First-principles data

Within PET-OMat-S+D3(BJ) (machine-learned potential), Te substituting for S (site 4 of 6) in a sheet of Sb3AsS6 (1 in 18) is found to have a substitution energy E_sub of 0.74 eV.

Within HSE, Ge_P (6-fold site) in rhombohedral HfP₂Sr (R3m) (1-in-14 replacement) is found to have a substitution energy E_sub of 2.39 eV.

Pb_Ga in monoclinic GaGe₇Zr₄ (C2) (1-in-4 replacement) was studied in HSE, where its substitution energy E_sub equals 1.25 eV.

Pd_Au in rhombohedral AuCoSn₆ (R3̄) (1-in-4 replacement) was studied in SOGGA11 (remark: doubtful: it includes the strain energy of another functional's geometry), where its substitution energy E_sub equals -0.37 eV.

Bi_Te in orthorhombic Cu₂S₂SiTe₂Zn (Fmm2) (1-in-8 replacement) was studied in GGA-PBEsol, where its substitution energy E_sub equals 1.16 eV.

Within MACE-MPA-0 (machine-learned potential), W substituting for Ga in Ti2GaN (P63/mmc) (1 in 8) is found to have a substitution energy E_sub of 1.51 eV.

Nb_Si (site 2 of 4) in triclinic O₂Si (P1) (1-in-16 replacement) was studied in GGA-PBEsol, where its substitution energy E_sub equals 2.78 eV.

Au substituting for Ag in Sr2YAg2 (P4/mbm) (1 in 12) was studied in GGA-PBEsol, where its substitution energy E_sub equals -1.07 eV.

Within GGA-PBEsol, Cr substituting for Ni in inverse spinel NiFe2O4 (Imma) (1 in 4) (remark: doubtful) is found to have a substitution energy E_sub of -2.15 eV.

Au substituting for Zn (4-fold site) in Zn2VO4 (Imma) (1 in 8) was studied in N12 (remark: doubtful: it includes the strain energy of another functional's geometry), where its substitution energy E_sub equals 3.62 eV.

Within r²SCAN, Co_V in body-centered cubic V (1-in-32 replacement) is found to have a substitution energy E_sub of -0.54 eV.

As substituting for V in B2 VRu (Pm-3m) (1 in 16) was studied in PET-OMat-S (machine-learned potential), where its substitution energy E_sub equals -0.36 eV.

Within HSE, Se_O (site 4 of 11) in triclinic Bi₄O₁₁Ta₂ (P1̄) (1-in-22 replacement) is found to have a substitution energy E_sub of 3.37 eV.

Within HSE, Mg substituting for V in A15 V3Ir (Pm-3n) (1 in 24) is found to have a substitution energy E_sub of 1.82 eV.

Ge_Si in tetragonal CMo₂Si₂Y (P4/mmm) (1-in-16 replacement) was studied in LDA (remark: doubtful: it includes the strain energy of another functional's geometry), where its substitution energy E_sub equals 0.32 eV.

Within BEEF-vdW, Ge substituting for Se in zinc-blende BeSe (F-43m) (1 in 27) (remark: doubtful) is found to have a substitution energy E_sub of 4.36 eV.

Within r²SCAN, P_Sb (site 1 of 2) in tetragonal Ni₄Sb₄TiZr₂ (I4̄2m) (1-in-12 replacement) is found to have a substitution energy E_sub of 0.06 eV.

Within HSE, Sb_Hf (next to 6 Se) in a sheet of ordered Hf₀.₆Zr₀.₄S₀.₈Se₁.₂ (1-in-6 replacement) (remark: doubtful: it includes the strain energy of another functional's geometry) is found to have a substitution energy E_sub of 4.53 eV.

Within PET-OMat-S (machine-learned potential), V substituting for Mo in Ta2MoPd (P4/mmm) (1 in 8) is found to have a substitution energy E_sub of 0.22 eV.

Ta_V in tetragonal GeSi₅VW₂ (I4mm) (1-in-4 replacement) was studied in optB86b-vdW (remark: doubtful: it includes the strain energy of another functional's geometry), where its substitution energy E_sub equals 0.16 eV.

Within PET-OMAD-S (machine-learned potential), Sn_Mg in tetragonal Mg₂Pd₉W (P4/mmm) (1-in-8 replacement) is found to have a substitution energy E_sub of -0.27 eV.

Within r2SCAN+D3(BJ), Ge_Ga in tetragonal As₄Ga₂MgSn (I4̄2m) (1-in-8 replacement) (remark: doubtful: it includes the strain energy of another functional's geometry) is found to have a substitution energy E_sub of 1.42 eV.

B_O in orthorhombic AuFe₃O (Cmcm) (1-in-6 replacement) was studied in GGA-PBEsol, where its substitution energy E_sub equals 1.54 eV.

Within TM, Sb_Te (site 3 of 4) in trigonal Cd₂SeTe₂Zn (P3m1) (1-in-16 replacement) (remark: doubtful: it includes the strain energy of another functional's geometry) is found to have a substitution energy E_sub of 1.39 eV.